First-principles data

| Crystal | Space group | System | Method | Lowest optical phonon frequency at Γ (imaginary shown as negative) [cm⁻¹] |
|---|---|---|---|---|
| Y₂Fe₄Si₃Ge | Amm2, orthorhombic | -1.2% biaxial strain in the (001) plane | PBEsol | 105.8 |